Simulation summary

## clean Cu(100), ordered monolayer of the phosphonic acid C10H6F17O3P (R-PO(OH)2 → RPO3H* + ½ H2, R = 1H,1H,2H,2H-perfluorodecyl), molecules packed at 2.63 per nm², 1 to a cell
rev-vdW-DF2 results
number of gauche dihedrals in the tail chains: 0 per cell
average number of molecule–surface bonds: 3 per molecule
avg. bond length, adsorbate O to substrate Cu: 2.16 Å